{"compound": "YLa₄Te₅", "space_group": "#87", "method": "r2SCAN+rVV10", "states at the Fermi level [per eV per atom]": 0.68}